[PBEsol] Li3B2C6 (space group Fmm2): net magnetic moment μ = 0.00 Bohr magnetons per atom
[r2SCAN] Cs4Mg3F10 (space group Cmce): net magnetic moment μ = 0.00 Bohr magnetons per atom